Relaxed structures from a DFT study of these cases:
- Al on Si's site with added H near the interface of nitrided SiO2 on the polar faces of 4H-SiC
- Al on Si's site near the interface of nitrided SiO2 on the polar faces of 4H-SiC

They can include metastable forms and reference structures, such as a clean host or a free molecule. Learned potentials proposed many of the starting structures, and made any amorphous part.

A periodic cell (AlC83H4N13O62Si121, charge -1, net moment 1 μB), relaxed in r2SCAN:
284
Lattice="11.0972 0 0 -0.4268 11.089 0 -0.4669 -0.38 26.8402" pbc="T T T"
C 7.986 0.701 0.541
C 2.026 2.059 0.711
C 3.287 7.288 0.693
C 0.208 7.949 0.683
C 10.128 2.94 0.793
C 6.339 6.517 0.752
N 5.004 1.377 0.918
C 1.214 5.059 0.858
N 8.373 8.786 0.881
N 5.405 9.566 0.862
N 2.449 10.25 0.935
N 10.543 10.971 0.891
N 7.093 3.608 0.96
N 4.191 4.284 0.965
N 9.249 5.825 0.997
Si 9.729 1.135 1.311
Si 5.027 7.854 1.286
Si 1.995 8.551 1.332
Si 10.044 9.289 1.296
Si 7.103 10.006 1.258
Si 1.576 0.324 1.363
Si 6.68 1.903 1.351
Si 3.758 2.588 1.365
Si 0.763 3.333 1.427
Si 8.774 4.137 1.429
Si 5.84 4.777 1.432
Si 2.943 5.514 1.427
Si 8.048 7.077 1.404
Si 4.138 10.758 1.364
Si -0.16 6.252 1.464
C 1.577 0.377 3.245
C 9.684 1.134 3.21
C 6.712 1.855 3.235
C 4.993 7.774 3.196
C 1.993 8.496 3.222
C 10.123 9.239 3.203
C 7.128 10.029 3.183
C 4.142 10.733 3.246
C 3.713 2.591 3.255
C 0.744 3.334 3.288
C 8.828 4.089 3.29
C 5.856 4.831 3.292
C 2.882 5.563 3.289
C -0.121 6.29 3.308
C 7.979 7.058 3.274
Si 8.838 10.488 3.848
Si 6.276 0.141 3.881
Si 3.286 0.868 3.896
Si 0.301 1.604 3.89
Si 8.408 2.354 3.891
Si 5.431 3.091 3.895
Si 2.453 3.827 3.917
Si 10.543 4.565 3.918
Si 7.555 5.329 3.921
Si 4.583 6.062 3.905
Si 1.589 6.786 3.906
Si 9.689 7.539 3.905
Si 6.699 8.298 3.862
Si 3.709 9.006 3.867
Si 0.72 9.735 3.872
C 6.276 0.139 5.779
C 3.289 0.87 5.782
C 0.302 1.605 5.774
C 8.416 2.352 5.78
C 5.444 3.097 5.769
C 2.448 3.832 5.794
C 10.54 4.577 5.783
C 7.555 5.327 5.798
C 4.582 6.064 5.787
C 1.584 6.79 5.79
C 9.685 7.538 5.787
C 6.694 8.284 5.768
C 3.71 9.003 5.771
C 0.724 9.726 5.756
C 8.836 10.481 5.752
Si 1.579 0.357 6.409
Si 9.696 1.112 6.398
Si 6.71 1.863 6.418
Si 3.74 2.599 6.411
Si 0.725 3.342 6.412
Si 8.832 4.088 6.408
Si 5.851 4.824 6.425
Si 2.875 5.563 6.409
Si -0.131 6.304 6.412
Si 7.978 7.05 6.419
Si 4.993 7.783 6.418
Si 2.004 8.51 6.423
Si 10.117 9.257 6.412
Si 7.129 10.001 6.407
Si 4.138 10.731 6.417
C 3.839 2.608 8.243
C 1.566 0.282 8.252
C 9.697 1.105 8.275
C 6.727 1.858 8.308
C 0.653 3.396 8.25
C 8.809 4.096 8.28
C 5.849 4.834 8.312
C 2.881 5.585 8.273
C -0.139 6.324 8.288
C 7.978 7.048 8.311
C 4.995 7.78 8.31
C 2.009 8.5 8.321
C 10.106 9.255 8.305
C 7.128 9.996 8.302
C 4.141 10.724 8.312
Si -0.104 -0.112 8.926
Si 8 0.631 8.933
Si 5.01 1.37 8.933
Al 2.036 2.077 8.882
Si 10.088 2.852 8.861
Si 7.123 3.598 8.934
Si 4.131 4.311 8.942
Si 1.158 5.087 8.883
Si 9.267 5.808 8.929
Si 6.273 6.546 8.943
Si 0.289 8.025 8.947
Si 8.411 8.771 8.938
Si 5.42 9.498 8.945
Si 2.418 10.232 8.947
Si 3.288 7.278 8.952
H 2.479 3.778 9.482
C 10.089 2.837 10.719
C -0.105 -0.099 10.843
C 7.993 0.633 10.835
C 5 1.364 10.84
C 2.051 2.05 10.846
C 7.141 3.598 10.835
C 1.16 5.108 10.761
C 9.271 5.803 10.837
C 6.277 6.546 10.844
C 8.416 8.779 10.837
C 4.158 4.326 10.874
C 3.281 7.269 10.866
C 0.28 8.019 10.864
C 5.416 9.484 10.851
C 2.425 10.222 10.871
Si 0.746 3.319 11.169
Si 9.716 1.144 11.435
Si 6.702 1.872 11.443
Si 8.87 4.063 11.439
Si 7.991 7.049 11.44
Si 1.596 0.395 11.516
Si 3.699 2.59 11.483
Si 5.869 4.821 11.484
Si 2.846 5.538 11.492
Si -0.122 6.277 11.492
Si 4.987 7.752 11.493
Si 1.986 8.496 11.49
Si 10.121 9.284 11.477
Si 7.122 10.001 11.456
Si 4.139 10.728 11.463
C 0.721 3.343 12.899
C 9.728 1.173 13.342
C 6.687 1.885 13.32
C 7.999 7.06 13.311
C 7.112 10.011 13.349
C 3.698 2.615 13.404
C 8.9 4.055 13.368
C 5.907 4.834 13.407
C 2.826 5.506 13.44
C 4.969 7.725 13.422
C 1.967 8.486 13.384
C 10.114 9.314 13.396
C 4.137 10.714 13.364
C 1.59 0.412 13.528
C -0.131 6.258 13.458
Si 0.36 1.843 13.915
Si 8.409 2.361 13.93
Si 2.212 3.738 13.904
Si -0.379 4.389 13.922
Si 7.662 5.333 13.933
Si 3.684 8.985 13.936
Si 8.808 10.557 13.949
Si 6.256 0.161 13.95
Si 3.333 0.89 14.027
Si 5.426 3.129 14.002
Si 9.677 7.587 13.964
Si 6.699 8.266 13.976
Si 4.552 5.965 14.061
Si 1.567 6.734 14.088
Si 0.718 9.748 14.084
C 0.734 3.306 15.22
H 6.712 8.259 15.459
O 8.393 2.194 15.576
O 7.949 5.457 15.554
O 3.491 8.941 15.566
O 8.561 10.738 15.592
N 6.307 0.408 15.703
O 3.646 0.965 15.658
O 4.556 5.683 15.71
N 9.507 7.778 15.683
N 5.392 3.104 15.772
N 0.738 9.428 15.84
N 1.633 6.796 15.877
Si 7.929 0.755 16.196
Si 5.067 1.465 16.305
H 0.724 3.277 16.31
Si 2.136 8.438 16.301
Si 8.986 6.324 16.44
Si 5.016 4.496 16.738
O 10.354 5.447 16.726
Si -0.62 8.775 16.711
Si 0.611 6.26 17.186
O 6.122 5.171 17.731
O 0.029 7.686 17.745
O 7.926 0.868 17.78
O 3.917 3.934 17.841
O 8.226 6.776 17.768
O 2.596 8.424 17.833
O 9.755 9.687 17.842
O 4.917 1.518 17.927
Si 6.876 6.351 18.53
O 1.164 5.658 18.616
O 5.956 7.678 18.698
O 0.285 0.651 18.831
Si 4.002 2.592 18.757
O 2.519 1.991 18.978
Si 10.01 10.473 19.223
Si 7.625 0.39 19.281
O 6.034 10.342 19.338
Si 2.471 8.855 19.366
O 2.077 10.424 19.388
Si 1.724 0.742 19.575
Si 5.538 8.839 19.748
O 9.008 -0.229 19.806
O 7.432 5.815 19.946
Si 0.683 6.38 20.026
O 3.949 8.781 20.008
O 7.409 1.74 20.141
O 10.141 6.221 20.121
O 1.436 7.838 20.107
O 4.628 2.815 20.224
O -0.378 9.807 20.563
Si 8.804 5.526 20.755
O 8.926 3.897 20.871
O 6.229 8.442 21.149
O 1.41 0.868 21.176
Si 7.919 2.711 21.345
O 1.188 5.649 21.389
Si 5.128 2.616 21.743
Si 0.207 10.672 21.83
O 6.548 3.384 21.913
O 5.439 1.072 22.15
O 8.574 6.145 22.221
O 7.589 10.425 22.16
O 8.655 1.834 22.496
Si 6.602 9.204 22.508
O 10.521 0.036 22.776
O 3.983 3.116 22.752
O 1.263 9.904 22.792
Si 8.966 0.325 23.004
Si 1.288 5.781 22.993
O 5.304 9.808 23.249
O 2.337 6.926 23.437
Si 5.279 0.239 23.531
O 1.832 4.374 23.544
Si 7.729 6.611 23.495
O 7.336 8.165 23.459
O 6.397 5.704 23.659
O -0.105 6.122 23.726
O 3.716 0.229 23.858
Si 3.183 3.66 24.037
Si 2.035 10.36 24.152
O 8.616 0.005 24.568
O 4.586 7.318 24.664
O 6.139 0.869 24.77
O 4.2 4.68 24.772
Si 5.294 5.865 24.822
O 8.634 6.532 24.81
Si 2.991 7.524 24.782
O 2.577 9.061 24.921
O 1.502 0.133 25.114
O 2.645 2.531 25.061
Si 10.125 6.047 25.095
O -0.055 2.157 25.2
O 8.27 2.362 25.338
O 9.979 4.463 25.448
Si 7.599 0.862 25.516
Si 1.421 1.651 25.681
Si 9.733 2.907 25.82
O 2.536 6.702 26.111
O -0.285 7.145 26.108
O 6.126 5.878 26.197
H 0.794 4.683 26.608

A periodic cell (AlC83H4N13O62Si121), relaxed in r2SCAN:
284
Lattice="11.0972 0 0 -0.4268 11.089 0 -0.4669 -0.38 26.8402" pbc="T T T"
C 7.988 0.703 0.542
C 2.028 2.06 0.714
C 3.288 7.29 0.692
C 0.21 7.95 0.684
C 10.131 2.941 0.795
C 6.343 6.519 0.751
N 5.007 1.379 0.921
C 1.217 5.059 0.862
N 8.375 8.788 0.883
N 5.407 9.568 0.865
N 2.451 10.251 0.941
N 10.545 10.973 0.896
N 7.096 3.61 0.965
N 4.194 4.286 0.969
N 9.251 5.826 1.004
Si 9.731 1.137 1.308
Si 6.684 1.903 1.345
Si 5.029 7.855 1.279
Si 1.996 8.551 1.329
Si 10.046 9.29 1.293
Si 7.105 10.009 1.253
Si 1.578 0.325 1.36
Si 3.759 2.59 1.359
Si 0.765 3.333 1.425
Si 8.778 4.137 1.427
Si 5.844 4.781 1.427
Si 2.946 5.516 1.424
Si 8.05 7.079 1.401
Si 4.14 10.759 1.359
Si -0.157 6.252 1.463
C 1.579 0.377 3.249
C 9.686 1.135 3.213
C 6.716 1.856 3.234
C 4.995 7.776 3.197
C 1.995 8.495 3.225
C 10.125 9.24 3.205
C 7.13 10.031 3.184
C 4.144 10.734 3.248
C 3.717 2.593 3.257
C 0.746 3.334 3.291
C 8.832 4.089 3.294
C 5.86 4.836 3.292
C 2.885 5.565 3.292
C -0.117 6.289 3.313
C 7.982 7.061 3.275
Si 8.839 10.488 3.846
Si 6.278 0.142 3.876
Si 3.288 0.868 3.886
Si 0.302 1.604 3.888
Si 8.411 2.354 3.888
Si 5.441 3.096 3.877
Si 2.453 3.832 3.908
Si 10.547 4.564 3.918
Si 7.561 5.333 3.916
Si 4.585 6.066 3.901
Si 1.593 6.786 3.906
Si 9.692 7.54 3.902
Si 6.701 8.3 3.859
Si 3.711 9.007 3.863
Si 0.722 9.733 3.867
C 6.275 0.141 5.781
C 3.292 0.876 5.785
C 0.301 1.604 5.78
C 8.415 2.352 5.785
C 5.463 3.106 5.757
C 2.452 3.833 5.795
C 10.547 4.572 5.792
C 7.564 5.332 5.797
C 4.584 6.067 5.792
C 1.59 6.785 5.798
C 9.69 7.537 5.789
C 6.695 8.286 5.77
C 3.71 9.006 5.774
C 0.726 9.725 5.757
C 8.836 10.48 5.755
Si 3.771 2.611 6.333
Si 1.575 0.354 6.398
Si 9.691 1.11 6.397
Si 6.711 1.862 6.411
Si 0.727 3.336 6.414
Si 8.835 4.088 6.406
Si 5.865 4.838 6.413
Si 2.881 5.564 6.416
Si -0.128 6.303 6.411
Si 7.982 7.056 6.417
Si 4.995 7.789 6.419
Si 2.005 8.508 6.422
Si 10.117 9.255 6.409
Si 7.128 10.002 6.407
Si 4.139 10.731 6.412
C 1.545 0.238 8.245
C 3.822 2.699 8.224
H 2.793 3.1 8.198
C 9.68 1.108 8.279
C 6.674 1.876 8.308
C 0.686 3.381 8.276
C 8.813 4.095 8.281
C 5.882 4.86 8.307
C 2.885 5.557 8.302
C -0.137 6.315 8.29
C 7.983 7.055 8.312
C 4.989 7.787 8.314
C 2.005 8.487 8.323
C 10.097 9.243 8.306
C 7.117 10.002 8.304
C 4.118 10.736 8.315
Si 7.973 0.638 8.938
Si 10.082 2.854 8.869
Si 7.13 3.606 8.942
Si 1.15 5.095 8.899
Si 9.265 5.81 8.937
Si 6.286 6.573 8.95
Si 8.403 8.775 8.944
Si -0.564 10.952 8.931
Si 4.971 1.361 8.962
Al 1.857 1.945 8.994
Si 4.215 4.404 8.966
Si 3.285 7.277 8.963
Si 0.284 8.019 8.956
Si 5.41 9.506 8.952
Si 2.408 10.208 8.958
C 10.088 2.841 10.725
C -0.111 -0.096 10.848
C 7.982 0.641 10.837
C 4.983 1.374 10.846
C 7.137 3.604 10.839
C 1.165 5.106 10.765
C 9.269 5.806 10.842
C 6.275 6.554 10.848
C 8.41 8.785 10.841
C 2.049 2.059 10.873
C 4.154 4.334 10.866
C 3.278 7.273 10.872
C 0.275 8.019 10.869
C 5.408 9.492 10.854
C 2.416 10.226 10.879
Si 0.735 3.335 11.188
Si 9.708 1.148 11.444
Si 1.588 0.391 11.547
Si 6.697 1.88 11.452
Si 3.698 2.604 11.495
Si 8.868 4.069 11.451
Si 5.87 4.83 11.497
Si 2.842 5.545 11.502
Si -0.123 6.277 11.502
Si 7.99 7.055 11.45
Si 4.983 7.758 11.504
Si 1.98 8.496 11.502
Si 10.116 9.284 11.488
Si 7.115 10.006 11.464
Si 4.129 10.728 11.476
C 0.717 3.348 12.912
C 9.722 1.177 13.346
C 6.679 1.891 13.322
C 7.996 7.065 13.316
C 3.693 2.624 13.405
C 8.895 4.058 13.375
C 5.902 4.84 13.41
C 2.822 5.509 13.443
C 4.965 7.73 13.428
C 1.963 8.49 13.389
C 10.11 9.318 13.401
C 7.107 10.016 13.353
C 4.131 10.72 13.369
C 1.585 0.416 13.536
C -0.133 6.261 13.462
Si 0.352 1.847 13.928
Si 8.403 2.364 13.939
Si 2.207 3.744 13.918
Si -0.384 4.395 13.937
Si 7.659 5.339 13.942
Si 3.679 8.99 13.946
Si 6.252 0.166 13.96
Si 3.33 0.896 14.035
Si 5.423 3.136 14.013
Si 9.674 7.591 13.974
Si 6.696 8.271 13.985
Si 8.802 10.56 13.958
Si 4.549 5.971 14.071
Si 1.564 6.738 14.099
Si 0.714 9.748 14.098
C 0.729 3.307 15.231
H 6.708 8.266 15.466
O 8.388 2.196 15.58
O 7.946 5.462 15.558
O 3.485 8.948 15.571
O 8.555 10.743 15.595
N 6.302 0.414 15.706
O 3.643 0.975 15.66
O 4.552 5.686 15.713
N 9.502 7.783 15.688
N 5.388 3.111 15.775
N 0.735 9.43 15.845
N 1.632 6.799 15.88
Si 7.925 0.758 16.208
Si 5.064 1.472 16.315
H 0.718 3.277 16.32
Si 2.134 8.441 16.314
Si 8.983 6.329 16.45
Si 5.014 4.503 16.75
O 10.353 5.451 16.719
Si -0.625 8.78 16.721
Si 0.61 6.26 17.194
O 6.124 5.179 17.733
O 0.028 7.688 17.746
O 7.92 0.872 17.788
O 3.915 3.938 17.846
O 8.225 6.781 17.774
O 2.597 8.423 17.841
O 9.751 9.693 17.846
O 4.915 1.525 17.933
Si 6.874 6.356 18.542
O 1.163 5.658 18.618
O 5.954 7.682 18.703
O 0.285 0.653 18.834
Si 3.999 2.598 18.769
O 2.519 1.994 18.982
Si 10.01 10.477 19.231
Si 7.622 0.392 19.293
O 6.031 10.345 19.343
Si 2.471 8.857 19.377
O 2.078 10.425 19.389
Si 1.724 0.744 19.581
O 9.007 -0.227 19.81
Si 5.537 8.841 19.757
O 7.434 5.816 19.952
Si 0.684 6.378 20.034
O 3.949 8.781 20.016
O 7.407 1.743 20.15
O 10.143 6.22 20.124
O 1.434 7.838 20.11
O 4.629 2.822 20.231
O -0.377 9.808 20.567
Si 8.807 5.526 20.761
O 8.928 3.898 20.875
O 1.413 0.867 21.181
O 6.231 8.444 21.155
Si 7.921 2.714 21.353
O 1.193 5.646 21.394
Si 5.131 2.62 21.75
Si 0.209 10.671 21.835
O 6.551 3.387 21.923
O 5.436 1.074 22.155
O 8.578 6.146 22.227
O 7.589 10.43 22.165
O 8.658 1.837 22.503
Si 6.604 9.207 22.513
O 10.525 0.036 22.782
O 3.985 3.12 22.76
O 1.265 9.902 22.797
Si 8.97 0.327 23.005
Si 1.293 5.781 22.997
O 5.305 9.809 23.256
O 2.346 6.924 23.44
Si 5.278 0.24 23.534
Si 7.731 6.615 23.497
O 7.34 8.169 23.466
O 1.832 4.375 23.556
O 6.397 5.71 23.661
O -0.099 6.128 23.73
O 3.717 0.229 23.869
Si 3.186 3.664 24.044
Si 2.036 10.358 24.156
O 8.621 0.009 24.572
O 4.589 7.322 24.687
O 6.139 0.871 24.776
O 4.202 4.683 24.784
Si 5.298 5.866 24.825
O 8.635 6.533 24.815
Si 2.992 7.525 24.785
O 2.573 9.06 24.931
O 1.504 0.131 25.123
O 2.65 2.534 25.072
Si 10.127 6.051 25.093
O -0.053 2.158 25.204
O 8.27 2.368 25.345
Si 7.6 0.866 25.511
O 9.984 4.468 25.458
Si 1.423 1.652 25.678
Si 9.735 2.91 25.817
O 2.53 6.7 26.115
O -0.284 7.146 26.114
O 6.136 5.873 26.201
H 0.795 4.684 26.612

A periodic cell (AlC83H4N13O62Si121, charge +1, net moment 1 μB), relaxed in r2SCAN:
284
Lattice="11.0972 0 0 -0.4268 11.089 0 -0.4669 -0.38 26.8402" pbc="T T T"
C 7.976 0.709 0.543
C 2.016 2.066 0.714
C 3.276 7.295 0.692
C 0.199 7.958 0.677
C 10.119 2.947 0.792
C 6.331 6.522 0.752
N 4.994 1.384 0.925
C 1.205 5.066 0.861
N 8.363 8.794 0.885
N 5.394 9.574 0.868
N 2.44 10.258 0.943
N 10.534 10.98 0.896
N 7.08 3.614 0.965
N 4.18 4.29 0.974
N 9.239 5.833 1.001
Si 7.093 10.016 1.248
Si 9.718 1.144 1.301
Si 6.67 1.909 1.344
Si 5.017 7.86 1.274
Si 1.984 8.559 1.325
Si 10.035 9.298 1.285
Si 1.567 0.332 1.356
Si 3.746 2.594 1.358
Si 0.753 3.339 1.418
Si 8.762 4.143 1.415
Si 5.829 4.784 1.429
Si 2.933 5.522 1.421
Si 8.037 7.084 1.397
Si 4.128 10.765 1.359
Si -0.169 6.261 1.451
C 9.673 1.142 3.211
C 6.699 1.863 3.241
C 4.983 7.78 3.197
C 1.983 8.504 3.227
C 10.114 9.249 3.204
C 7.118 10.036 3.184
C 1.568 0.385 3.251
C 3.702 2.597 3.261
C 0.733 3.344 3.292
C 8.813 4.096 3.285
C 5.843 4.835 3.3
C 2.871 5.571 3.294
C -0.13 6.303 3.304
C 7.968 7.065 3.275
C 4.131 10.741 3.252
Si 8.826 10.495 3.838
Si 6.266 0.147 3.874
Si 3.276 0.876 3.892
Si 0.288 1.61 3.875
Si 8.396 2.361 3.879
Si 5.417 3.096 3.894
Si 2.446 3.836 3.905
Si 10.524 4.581 3.889
Si 7.543 5.337 3.912
Si 4.572 6.071 3.9
Si 1.58 6.795 3.897
Si 9.677 7.55 3.893
Si 6.688 8.306 3.853
Si 3.7 9.013 3.859
Si 0.71 9.743 3.865
C 6.267 0.144 5.782
C 3.279 0.878 5.795
C 0.29 1.619 5.779
C 8.404 2.359 5.78
C 5.423 3.1 5.787
C 2.432 3.84 5.8
C 10.511 4.604 5.763
C 7.543 5.333 5.8
C 4.569 6.069 5.795
C 1.576 6.797 5.795
C 9.672 7.552 5.784
C 6.684 8.29 5.768
C 3.702 9.009 5.774
C 0.714 9.74 5.766
C 8.826 10.49 5.753
Si 0.683 3.378 6.312
Si 1.572 0.37 6.401
Si 9.681 1.117 6.385
Si 6.7 1.865 6.409
Si 3.723 2.6 6.418
Si 8.817 4.094 6.389
Si 5.841 4.83 6.417
Si 2.866 5.572 6.409
Si -0.145 6.328 6.391
Si 7.966 7.058 6.408
Si 4.986 7.791 6.413
Si 1.999 8.518 6.414
Si 10.105 9.268 6.403
Si 7.12 10.005 6.4
Si 4.134 10.733 6.412
H 1.754 3.271 8.134
C 0.674 3.484 8.217
C 1.553 0.256 8.269
C 9.704 1.106 8.277
C 6.726 1.862 8.307
C 3.794 2.621 8.296
C 8.845 4.093 8.274
C 5.855 4.832 8.313
C 2.875 5.562 8.302
C -0.158 6.359 8.279
C 7.971 7.049 8.308
C 4.992 7.782 8.312
C 2.008 8.49 8.322
C 10.094 9.261 8.305
C 7.125 9.999 8.303
C 4.137 10.729 8.319
Si 7.994 0.628 8.933
Si 5.021 1.371 8.94
Si 10.089 2.826 8.864
Si 7.136 3.596 8.929
Si 1.138 5.201 8.888
Si 9.258 5.821 8.924
Si 6.271 6.552 8.943
Si 0.28 8.05 8.946
Si 8.402 8.771 8.938
Si 5.42 9.499 8.948
Si -0.548 10.961 8.936
Al 2.15 1.884 9.028
Si 4.159 4.324 8.955
Si 3.295 7.277 8.956
Si 2.429 10.201 8.952
C 10.093 2.838 10.719
C 7.997 0.633 10.836
C 5 1.365 10.848
C 7.142 3.596 10.829
C 1.163 5.121 10.757
C 9.273 5.806 10.832
C 6.278 6.545 10.845
C 8.417 8.778 10.839
C -0.102 -0.102 10.854
C 2.039 2.073 10.949
C 4.153 4.326 10.873
C 3.285 7.271 10.869
C 0.283 8.026 10.862
C 5.419 9.485 10.855
C 2.429 10.227 10.88
Si 0.708 3.371 11.125
Si 9.716 1.131 11.442
Si 8.858 4.072 11.426
Si 7.989 7.051 11.442
Si 6.711 1.871 11.452
Si 3.741 2.607 11.519
Si 5.874 4.824 11.488
Si 2.86 5.545 11.498
Si -0.127 6.296 11.485
Si 4.993 7.752 11.503
Si 1.99 8.491 11.501
Si 10.118 9.277 11.488
Si 7.125 9.997 11.464
Si 4.149 10.723 11.479
Si 1.587 0.359 11.566
C 0.806 3.27 12.89
C 9.744 1.16 13.339
C 6.708 1.878 13.323
C 8.919 4.041 13.346
C 8.009 7.053 13.308
C 3.733 2.601 13.421
C 5.924 4.824 13.405
C 2.842 5.496 13.435
C -0.112 6.245 13.44
C 4.981 7.717 13.428
C 1.979 8.472 13.386
C 10.125 9.302 13.4
C 7.124 10.003 13.354
C 4.153 10.705 13.373
C 1.612 0.383 13.545
Si 0.374 1.784 13.907
Si 8.427 2.347 13.937
Si 2.277 3.731 13.902
Si -0.391 4.411 13.871
Si 7.675 5.33 13.932
Si 3.696 8.974 13.95
Si 6.274 0.154 13.968
Si 5.463 3.122 14.027
Si 9.679 7.58 13.972
Si 6.71 8.259 13.987
Si 8.816 10.541 13.962
Si 3.361 0.872 14.05
Si 4.573 5.958 14.072
Si 1.586 6.724 14.101
Si 0.729 9.715 14.107
C 0.744 3.296 15.124
O 7.978 5.43 15.542
H 6.727 8.249 15.468
O 8.422 2.189 15.574
O 3.496 8.935 15.571
O 8.579 10.739 15.594
N 6.328 0.409 15.709
O 3.665 0.963 15.67
O 4.56 5.665 15.706
N 9.517 7.76 15.681
N 5.416 3.099 15.781
N 0.746 9.406 15.847
N 1.648 6.78 15.874
Si 7.95 0.755 16.216
H 0.639 3.342 16.209
Si 5.089 1.462 16.33
Si 2.149 8.422 16.321
Si 9.007 6.299 16.445
O 10.386 5.422 16.684
Si -0.617 8.76 16.726
Si 5.029 4.492 16.758
Si 0.629 6.239 17.197
O 6.137 5.178 17.727
O 0.033 7.661 17.739
O 7.94 0.877 17.791
O 3.923 3.922 17.837
O 8.251 6.747 17.766
O 2.606 8.393 17.843
O 9.757 9.672 17.845
O 4.937 1.519 17.942
Si 6.893 6.351 18.542
O 1.171 5.637 18.619
O 5.985 7.686 18.686
O 0.298 0.63 18.82
Si 4.007 2.587 18.775
O 2.529 1.972 18.966
Si 10.019 10.461 19.232
Si 7.633 0.39 19.298
O 6.04 10.345 19.328
Si 2.485 8.839 19.38
O 2.09 10.405 19.376
Si 1.735 0.723 19.574
Si 5.556 8.838 19.747
O 9.015 -0.24 19.805
O 7.444 5.813 19.951
Si 0.693 6.361 20.041
O 3.967 8.764 20.004
O 10.152 6.209 20.123
O 1.444 7.82 20.105
O 7.417 1.739 20.152
O 4.627 2.826 20.234
O -0.368 9.794 20.565
Si 8.814 5.522 20.768
O 8.933 3.895 20.88
O 6.253 8.444 21.143
O 1.423 0.851 21.171
Si 7.923 2.713 21.359
O 1.202 5.633 21.399
Si 5.129 2.623 21.756
Si 0.212 10.663 21.835
O 6.551 3.386 21.921
O 5.431 1.075 22.151
O 8.578 6.149 22.228
O 7.589 10.435 22.166
O 8.659 1.839 22.511
Si 6.606 9.208 22.508
O 10.526 0.037 22.774
O 3.984 3.124 22.763
O 1.263 9.895 22.802
Si 8.973 0.328 23.008
Si 1.296 5.778 23.003
O 5.298 9.805 23.238
O 2.348 6.922 23.442
Si 5.272 0.234 23.526
Si 7.726 6.618 23.497
O 7.335 8.172 23.465
O 1.828 4.373 23.57
O 6.392 5.713 23.663
O -0.101 6.131 23.727
O 3.713 0.225 23.87
Si 3.185 3.663 24.05
Si 2.032 10.355 24.161
O 8.626 0.012 24.576
O 4.586 7.322 24.704
O 6.135 0.862 24.77
O 4.2 4.682 24.792
Si 5.295 5.866 24.828
O 8.63 6.536 24.815
Si 2.988 7.525 24.789
O 2.567 9.059 24.94
O 1.499 0.131 25.126
O 2.65 2.531 25.078
Si 10.122 6.055 25.086
O -0.06 2.161 25.203
O 8.26 2.372 25.345
Si 7.595 0.868 25.504
O 9.979 4.473 25.458
Si 1.417 1.654 25.675
Si 9.727 2.915 25.809
O 2.518 6.699 26.118
O -0.29 7.152 26.11
O 6.133 5.867 26.206
H 0.787 4.689 26.611
